Simulation summary

| Formula | Space group | Functional | Result |
|---|---|---|---|
| FeMo | Pm-3m | vdW-DF-cx | compression modulus 244 GPa |
| Al7P3As2Sb2 | R3m | PBEsol | computed Eg^dir 0.650 eV |
| Cs2AuCl4 | I4/mmm | PBEsol | cell volume per atom 31.8 Å³/atom |
| Ti2ReMoS8 | P3m1 | PBE+D3(BJ) | computed VBM–CBM gap 0.00 eV |